Formula, Space group, System, Method, Remark, Result
Hf6NO, R-3, "N-site P, 1 in 4", SOGGA11, -, density of states within about 0.4 eV of the Fermi energy 0.491 states/eV per atom
TiAgCuAl, P4mm, "neutral Al vacancy, 32-atom cell", r2SCAN, -, density of states within about 0.4 eV of the Fermi energy 0.721 states/eV per atom
Ca8Sb5P, I-4, "neutral Sb vacancy (site 1 of 2), 28-atom cell", GAM, -, density of states within about 0.4 eV of the Fermi energy 0.361 states/eV per atom
Pt5AgZn6, Cmmm, "neutral Pt vacancy (site 2 of 3), 36-atom cell", HSE06, -, density of states within about 0.4 eV of the Fermi energy 0.190 states/eV per atom
Mn5B3, Fmmm, "neutral B vacancy (9-fold site), 32-atom cell", BEEF-vdW, -, density of states within about 0.4 eV of the Fermi energy 0.851 states/eV per atom; spin polarization near the Fermi level 41.10 %; M_tot per cell 28.35 μB; maximum spin magnetic moment on a single atom 1.716 μB
Rh8Pd, I4/mmm, -, r2SCAN-L, -, density of states within about 0.4 eV of the Fermi energy 1.527 states/eV per atom
TlPdF3, Pm-3m, -, optB88-vdW, -, density of states within about 0.4 eV of the Fermi energy 0.277 states/eV per atom
PdNb2S6, C2/m, -, HSE06+D3(BJ), -, density of states within about 0.4 eV of the Fermi energy 0.077 states/eV per atom
Au6CuSn12, R-3, -, r2SCAN+rVV10, doubtful, density of states within about 0.4 eV of the Fermi energy 0.365 states/eV per atom
La2CoPd3Ge4, P4mm, "La-site Ca (18-fold site), 1 in 8", r2SCAN, -, density of states within about 0.4 eV of the Fermi energy 0.620 states/eV per atom
Y8As4PSe3, R-3m, "neutral P-on-As antisite (site 1 of 2), 32-atom cell", r2SCAN, -, density of states within about 0.4 eV of the Fermi energy 0.285 states/eV per atom
Sc6Ru5Ge, Immm, -, TM, -, density of states within about 0.4 eV of the Fermi energy 0.459 states/eV per atom
Pd3SbO8, R-3m, "neutral O vacancy (next to 2 Pd and 1 Sb), 24-atom cell", r2SCAN, "doubtful: the average over energy may be far from the value at the Fermi level itself, and can even change the other way", density of states within about 0.4 eV of the Fermi energy 0.272 states/eV per atom
AlFe9Si6, P1, middle pair, HSE06, -, density of states within about 0.4 eV of the Fermi energy 0.232 states/eV per atom; spin polarization near the Fermi level -21.20 %; maximum spin magnetic moment on a single atom 2.643 μB
ScPd14Zn, P4/mmm, "neutral Pd vacancy (site 5 of 5), 32-atom cell", r2SCAN, -, density of states within about 0.4 eV of the Fermi energy 0.999 states/eV per atom
NbWS4, R3m, -, GFN1-xTB (tight binding), -, density of states within about 0.4 eV of the Fermi energy 0.501 states/eV per atom
NbPd3Zn2, P4/mmm, -, HISS, -, density of states within about 0.4 eV of the Fermi energy 0.319 states/eV per atom
Yb4As3, I-43d, "neutral interstitial N, 28-atom cell", r2SCAN, -, density of states within about 0.4 eV of the Fermi energy 0.453 states/eV per atom
AgSb2F12, P-1, -, rVV10, -, density of states within about 0.4 eV of the Fermi energy 0.263 states/eV per atom
Ni2B, I4/mcm, -, HSE06, -, density of states within about 0.4 eV of the Fermi energy 0.373 states/eV per atom
La8Sn5P, I-4, "Sn-site Sb (site 1 of 2), 1 in 10", HSE06, -, density of states within about 0.4 eV of the Fermi energy 0.592 states/eV per atom
IrCo, R3m, "Co-site Fe (site 4 of 4), 25% Fe", r2SCAN, not the ground state, density of states within about 0.4 eV of the Fermi energy 1.037 states/eV per atom; spin polarization near the Fermi level -28.11 %; M_tot per cell 9.44 μB; maximum spin magnetic moment on a single atom 2.940 μB
Y4InS2, P21/m, "In-site Ge, 1 in 4", PBEsol, -, density of states within about 0.4 eV of the Fermi energy 0.632 states/eV per atom
Pt2CuAl3, P-4m2, "Pt-site Ni, 1 in 8", vdW-DF2, -, density of states within about 0.4 eV of the Fermi energy 0.425 states/eV per atom